Calculated properties

* rhombohedral FrGeCl3 (R3m, no. 160): r2SCAN+rVV10 hole mass (in the ab plane) 0.29 m_e, hole mass (along c) 0.27 m_e
* monoclinic Al4CaSi2O11 (Cc, no. 9): r²SCAN hole mass (at 10° from the normal to the ab plane) 1.6 m_e, hole mass (at 10° from a) 2.1 m_e, hole mass (along b) 2.2 m_e
* Ca5In2P6 (Pbam): r²SCAN hole mass (along c) 0.25 m_e, hole mass (along b) 1.6 m_e, hole mass (along a) 28 m_e
* CrTi2F9 (C2): r2SCAN+U hole mass (along a) 4.8 m_e, hole mass (along b) 14 m_e
* tetragonal Mo2NpO6 (P42/mnm, no. 136): r2SCAN+U hole mass (in the ab plane) 1.4 m_e, hole mass (along c) 2.1 m_e
* rhombohedral Bi2Se2S (R3m, no. 160): r2SCAN+rVV10 hole mass (in the ab plane) 0.53 m_e, hole mass (along c) 1.5 m_e
* orthorhombic HoPS (Pnma, no. 62): r²SCAN hole mass (along a) 0.38 m_e, hole mass (along b) 0.61 m_e, hole mass (along c) 2.5 m_e
* monoclinic BeCsCl3 (C2/m, no. 12): r2SCAN+rVV10 hole mass (along b) 3.7 m_e, hole mass (at 9° from the normal to the ab plane) 5.3 m_e, hole mass (at 9° from a) 22 m_e
* triclinic C15H9BrCrO3 (P-1, no. 2): r2SCAN+rVV10 hole mass (at 13° from the normal to the bc plane) 38 m_e
* triclinic CuTlRbBr4 (P-1, no. 2): r2SCAN+rVV10 hole mass (at 7° from the normal to the ab plane) 2.1 m_e, hole mass (at 6° from b) 3.8 m_e, hole mass (at 7° from the normal to the bc plane) 9.2 m_e
* monoclinic K3PrP2O8 (P21/m, no. 11): r²SCAN hole mass (along a) 7.7 m_e, hole mass (along b) 11 m_e, hole mass (normal to the ab plane) 30 m_e
* monoclinic C2H7CuNO6P2 (P21/c, no. 14): r2SCAN+rVV10 hole mass (along c) 4.1 m_e, hole mass (along b) 12 m_e
* triclinic Ti3La4O12 (P-1, no. 2): r²SCAN hole mass (at 11° from b) 3.7 m_e, hole mass (at 17° from the normal to the ab plane) 12 m_e
* tetragonal InAg2BS4 (I-4, no. 82): r²SCAN hole mass (in the ab plane) 0.77 m_e, hole mass (along c) 1.7 m_e
* rhombohedral TlNa3F6 (R-3, no. 148): r²SCAN hole mass (in the ab plane) 30 m_e, hole mass (along c) 6.8 m_e
* BaSrZnN2 (I4mm): r²SCAN hole mass (in the ab plane) 0.70 m_e, hole mass (along c) 5.2 m_e
* triclinic VK2SeS2 (P-1, no. 2): r2SCAN+rVV10 hole mass (along a) 1.7 m_e, hole mass (at 7° from [01−1]) 17 m_e, hole mass (at 17° from [1−1−1]) 42 m_e
* monoclinic lithium tetrafluoroaluminate (C2/c, no. 15): r²SCAN hole mass (along b) 3.7 m_e, hole mass (along c) 4.7 m_e
* α-sodium aluminate: r²SCAN hole mass (in the ab plane) 4.2 m_e, hole mass (along c) 2.0 m_e
* C10H12N2O10Zn2 (P21/c): r2SCAN+rVV10 hole mass (normal to the ab plane) 1.5 m_e, hole mass (along a) 9.7 m_e, hole mass (along b) 27 m_e
* orthorhombic CaCTeO5 (Pbca, no. 61): r²SCAN hole mass (along c) 3.2 m_e, hole mass (along a) 4.4 m_e, hole mass (along b) 5.3 m_e
* K3Li(SeO4)2 (P-3m1): r²SCAN hole mass (in the ab plane) 5.4 m_e, hole mass (along c) 6.8 m_e
* tetragonal OsRb2O2Br4 (I4/mmm, no. 139): r2SCAN+rVV10 hole mass (in the ab plane) 1.5 m_e
* monoclinic Ag2PdN4O8 (P21/c, no. 14): r²SCAN hole mass (at 10° from a) 3.4 m_e, hole mass (at 10° from the normal to the ab plane) 8.7 m_e, hole mass (along b) 9.0 m_e